DFT results

r2SCAN meta-GGA gives trigonal O₆RuScSr [P312, #149] (at 300 K) a cutoff frequency for 50% of the phonon heat transport in 100 nm grains of 60 1/cm and a cutoff frequency for 90% of the phonon heat transport in 100 nm grains of 227 1/cm. r2SCAN meta-GGA gives trigonal Ba₃Hf₂O₉Zr [P3̄m1, #164] (at 600 K) a cutoff frequency for 50% of the phonon heat transport in 100 nm grains of 117 1/cm and a cutoff frequency for 90% of the phonon heat transport in 100 nm grains of 316 1/cm. r²SCAN+rVV10 gives rhombohedral Br₆CaRb₄ [R3̄c, #167] (at 300 K) a cutoff frequency for 50% of the phonon heat transport in 100 nm grains of 28 1/cm and a cutoff frequency for 90% of the phonon heat transport in 100 nm grains of 81 1/cm. r2SCAN meta-GGA gives hexagonal Cl₃O₆Pr₃W [P6₃/m, #176] (at 300 K) a cutoff frequency for 50% of the phonon heat transport in 100 nm grains of 65 1/cm and a cutoff frequency for 90% of the phonon heat transport in 100 nm grains of 274 1/cm. r2SCAN meta-GGA predicts that Sm2TiO5 [Pnma] (at 300 K) has a cutoff frequency for 50% of the phonon heat transport in 100 nm grains of 75 1/cm and a cutoff frequency for 90% of the phonon heat transport in 100 nm grains of 256 1/cm. r2SCAN meta-GGA gives tetragonal As₄BeGe₂Zn [I4̄, #82] (at 300 K) a cutoff frequency for 50% of the phonon heat transport in 100 nm grains of 74 1/cm and a cutoff frequency for 90% of the phonon heat transport in 100 nm grains of 144 1/cm. r²SCAN+rVV10 predicts that triclinic AsTe [P1̄, #2] (at 300 K) has a cutoff frequency for 50% of the phonon heat transport in 100 nm grains of 31 1/cm and a cutoff frequency for 90% of the phonon heat transport in 100 nm grains of 72 1/cm. r2SCAN meta-GGA predicts that rhombohedral F₆PdZr [R3̄, #148] (at 300 K) has a cutoff frequency for 50% of the phonon heat transport in 100 nm grains of 52 1/cm and a cutoff frequency for 90% of the phonon heat transport in 100 nm grains of 126 1/cm. r2SCAN meta-GGA predicts that triclinic ClMoO₄Yb [P1̄, #2] (at 300 K) has a cutoff frequency for 50% of the phonon heat transport in 100 nm grains of 50 1/cm and a cutoff frequency for 90% of the phonon heat transport in 100 nm grains of 201 1/cm. r2SCAN meta-GGA gives YMoN3 [C2/c] (at 300 K) a cutoff frequency for 50% of the phonon heat transport in 100 nm grains of 75 1/cm and a cutoff frequency for 90% of the phonon heat transport in 100 nm grains of 194 1/cm. r2SCAN meta-GGA predicts that orthorhombic Ge₄Sc₅ [Pnma, #62] (at 600 K) has a cutoff frequency for 50% of the phonon heat transport in 100 nm grains of 62 1/cm and a cutoff frequency for 90% of the phonon heat transport in 100 nm grains of 145 1/cm. r²SCAN+rVV10 gives spinel CdS₄Y₂ (at 300 K) a cutoff frequency for 50% of the phonon heat transport in 100 nm grains of 53 1/cm and a cutoff frequency for 90% of the phonon heat transport in 100 nm grains of 151 1/cm.